Simulation summary

Formula & Space group & System & Theory & Remark & Formation enthalpy [eV] \\
\hline
Sb$_2$AsSe$_2$ & C2/m, monoclinic & neutral V$_\text{Sb}$, Sb-rich chemical potentials, position 4i, (x, y, z) = (0.29, 0, 0.84) & r2SCAN+rVV10 & ends as Se on Sb's site beside a vacancy of Se & 1.27 \\